Calculated properties

Calculations on MgZnMn$_3$Ti$_3$O$_{12}$ (space group No. 146) with r2SCAN yield a volume of 10.2 Å³ per atom.

Calculations on CeCu₃Ru₄O₁₂ (space group Im3̄, #204) with r2SCAN+U yield a shear modulus of 83 GPa and a Young's modulus of 222 GPa.